{"compound": "amorphous InGaZnO4 (cooled at 3 K/ps)", "system": "mean spectrum of 8 random O atoms, defect-free, quenched sample 6, 1 eV broadening, energy scale calibrated to ZnO's measured peak", "method": "LAK with a full core hole on r²SCAN geometries", "remark": "not checked against measurements; a learned potential made the glass", "peak cross-section of the O K-edge absorption (the only peak) [Mb]": 0.91}